An O atom (bonded to 1 In and 3 Zn; 3.20 Å from the defect) at an O vacancy (charge 0; the missing O was bonded to 2 In and 2 Zn; nearest metals Zn at 1.6 Å, Zn at 1.8 Å, In at 1.8 Å, In at 2.5 Å and Zn at 3.7 Å) in amorphous phase of In-Ga-Zn-O with 3:1:1 cation stoichiometry was studied in DFT-r2SCAN (remark: such values missed their lab check; a learned potential made the glass), where its quadrupole coupling C_Q of ¹⁷O equals -1.33 MHz and its field-gradient asymmetry η equals 0.51.